Simulation summary

According to HSE06 hybrid DFT, orthorhombic CuSi$_{2}$P$_{3}$ (Cmc2$_{1}$) has a calculated band gap of 1.37 eV.

According to HSE06 hybrid DFT, cubic rubidium magnesium hydride has a calculated least direct gap of 5.46 eV.

According to r2SCAN+rVV10, monoclinic (NH$_{4}$)$_{3}$Si$_{4}$H$_{8}$Cl$_{3}$ (P2) has a density of 1.40 g/cm³, an energy above competing phases of 33 meV/atom and a cohesive energy of 3.21 eV/atom.

According to r2SCAN+rVV10 with independent particles and HSE06's gap, where absorption reaches 1 per μm, tetragonal BaHgTe$_{2}$ (I4$_{1}$/amd) (remark: by direct transitions alone, 0.29 eV above the indirect gap) has a photon energy at which absorption reaches 1 per μm of 2.04 eV.